Computed values

[HSE06@PBE] orthorhombic H1 Lu1 O2 in Pmn21: theoretical smallest direct gap = 6.614 eV
[SCAN] monoclinic Ge3 Sn1 Te4 in Cm, +2.4% (001) biaxial strain: theoretical smallest direct gap = 0.384 eV